First-principles data

- amorphous InGaZnO4 generated with a cooling rate of 3 K/ps, Ga atom (bonded to 4 O; 2.94 Å from the defect) at an O vacancy holding one H (charge +1; as H on metal; the missing O was bonded to 1 Ga and 2 Zn; nearest metals Ga at 1.5 Å, Zn at 2.0 Å, Zn at 2.6 Å, Ga at 2.9 Å and Ga at 2.9 Å): DFT (r2SCAN) (remark: not checked against measurements; a learned potential made the glass; includes a lasting rearrangement of the glass; without the cell's charged background, about 0.2 eV higher per unit of positive charge; with the core hole its sign may differ) initial-state Ga 1s binding-energy shift (relative to its element's mean in the defect-free film) 0.16 eV, initial-state Ga 1s binding-energy shift (relative to the same atom without the defect) -0.03 eV